Simulation summary

Calculations on Zn$_{Cd}$ in cadmium(II) telluride (charge 0, atom: Te with 1 Zn at 2.68 Å and 3 Cd at 2.85 Å, 2.7 Å from the defect) with r2SCAN ΔSCF (remark: such values missed their lab check, which had only other elements) yield a core-level Te 3d binding-energy shift (relative to the perfect crystal) of 0.06 eV, an initial-state part of the Te 3d shift (relative to the perfect crystal) of 0.05 eV and a final-state (screening) part of the Te 3d shift (relative to the perfect crystal) of 0.01 eV.
Calculations on a surface Hf atom (bonded to 6 O, and to Cl of the adsorbate; 1.6 Å below the adsorbate-free surface's top heavy atom; one of 2 alike) beside intact adsorbed NbCl5 on hydroxylated monoclinic HfO2(-111), with 2.3 terminal OH and 2.3 bridging OH per nm² (coverage 0.76 per nm²) with r2SCAN ΔSCF on r2SCAN+rVV10 geometries (remark: its lab check passed, but had no case like this; its calibration, in a metal, may not carry over; a bond of the surface opens; less sure for a transition metal in a compound) yield a core-level Hf 4f7/2 binding energy (from the vacuum level of the adsorbate-free surface, calibrated to one measured line) of 21.52 eV.
Calculations on a C atom (bonded to 3 H and C; C-C 1.53 Å; one of 3 alike) of intact adsorbed Hf(NEtMe)4 on Mo(110) slab with a p(2×1) array of O adatoms in threefold-coordinated hollows (½ monolayer) (areal coverage of 0.55 per square nanometer) with RPBE ΔSCF on r2SCAN+rVV10 geometries (remark: its lab check passed, but had no case like this; at best metastable, as a reacted form is lower) yield a core-level C 1s binding energy (from the Fermi level, calibrated to one measured line) of 284.65 eV.
Calculations on the band of the antisymmetric C-H stretch of CH3 bonded to N (the lower in wavenumber of 2 such; one mode per cell) at the reacting site after the step Hf(NEtMe)4 → Hf(NEtMe)3* + NEtMe* on bare buckled-dimer Ge(100)-p(2×2) surface (simulation cell of 1.3 nm²) with rev-vdW-DF2 (remark: the product may have lower forms) yield a harmonic wavenumber of 2889 cm-1.
Calculations on an O atom (bonded to 1 In and 2 Ga; 3.76 Å from the defect) at interstitial H (charge +1; as a hydroxyl; nearest metals Ga at 2.4 Å, Ga at 2.5 Å, In at 2.5 Å, Ga at 2.7 Å and Ga at 3.3 Å) in In-Ga-O in the amorphous phase (In:Ga at. ratio 1:5) with r2SCAN (remark: not checked against measurements; a learned potential made the glass; without the cell's charged background, about 0.2 eV higher per unit of positive charge; with the core hole its sign may differ) yield an initial-state O 1s binding-energy shift (relative to its element's mean in the defect-free film) of -0.08 eV and an initial-state O 1s binding-energy shift (relative to the same atom without the defect) of -0.05 eV.
Calculations on Hf$_{Si}$–S$_{O}$ in alpha-quartz silicon(IV) oxide (#154) (charge -1, spin 1/2, about C1 symmetry, nucleus: Si with 4 O at 1.60 to 1.62 Å, 4.89 Å from the atom with the most spin) with PBEsol on HSE06 geometries (remark: this charge is never the stable one) yield a net spin on the atom (in its Voronoi cell) of 0.010 electrons.
With HSE06, we obtain for Te$_{P}$ in InAlP$_{2}$ (#115) (remark: a further charge may be stable; this method missed its lab check) a highest stable charge of 1 e and a lowest stable charge of 0.00 e.
Calculations on one impact of a neutral 25 eV Ar atom on Cl-dosed clean Cu(111), 9.1 Cl atoms/nm² (along the normal, aimed 0.1 Å from the highest Cu atom, closest distance of the line 1.83 Å to Cl 1.6 Å above the top and 1.97 Å to Cl 1.6 Å above the top, with the slab at 0 K, when the force on the projectile is greatest) with r2SCAN (remark: not checked against measurements; one trajectory, not a mean) yield a potential energy (relative to the slab at rest and the projectile far away) of 11.89 eV.